Computed values

Crystal, Symmetry, System, Method, Remark, Result, measured
polar orthorhombic (Pca21) Hf0.5Zr0.5O2 with Sc on 9.38% of the cation sites and P on 9.38% of the cation sites, -, "0 GPa, Hf13Zr13Sc3P3O64 quasirandom supercell, single configuration", LDA, not checked against measurements, a-axis lattice constant 5.224 Å; b 4.962 Å; lattice parameter c 5.004 Å, -
zinc blende AlN with Li on 12.5% of the cation sites and V on 12.5% of the cation sites, -, "stress-free, one quasi-random Al36Li6V6N48 cell", r2SCAN, not checked against measurements, a-axis lattice constant 4.400 Å, -
rock-salt MgO with 2 Y on Mg sites and 1 Mg vacancy in a 16-formula-unit supercell, -, "lowest-energy config. found, stress = 0, SG C2, pseudocubic a ≤ b ≤ c", PBEsol, not checked against measurements, a-axis lattice constant 4.286 Å; lattice constant b 4.324 Å; c 4.324 Å; formula unit volume V_fu 20.04 Å^3; max. cell-angle deviation from 90° 0.4 degrees, -
zinc- and antimony-doped TiO2 anatase (1 Zn and 2 Sb in place of titanium in 16 formula units), -, "lowest-energy configuration found, zero stress, space group C2, axes of the ideal anatase cell with a ≤ b", PBEsol, not checked against measurements, a-axis lattice constant 3.797 Å; lattice constant b 3.797 Å; c 9.684 Å; formula unit volume V_fu 34.90 Å^3, -
ZB Zn0.67Mg0.33O containing 16.7% calcium (cation basis), -, "0 GPa, Zn24Mg16Ca8O48 quasirandom supercell, single configuration", r2SCAN, not checked against measurements, a-axis lattice constant 4.654 Å, -
AlAs, F-43m, under a constant hydrostatic tension of 2 GPa, r2SCAN, -, cell parameter a 5.728 Å, "AlAs (cubic, F-43m) at ambient pressure: a = 5.66 Å (single crystal, 300 K)"
wurtzite-type AlN with strontium substituted on 25% and tin on 25% of the cation sites, -, "0 GPa, Al24Sr12Sn12N48 quasirandom supercell, single configuration", r2SCAN+rVV10, not checked against measurements, a-axis lattice constant 3.433 Å; lattice parameter c 5.394 Å, -
polar orthorhombic (Pca21) HfO2 with Ba on 3.12% of the cation sites and Ta on 6.25% of the cation sites, -, "0 GPa, Hf29Ta2BaO64 quasirandom supercell, single configuration", LDA, not checked against measurements, a-axis lattice constant 5.198 Å; b 4.997 Å; lattice parameter c 5.017 Å, -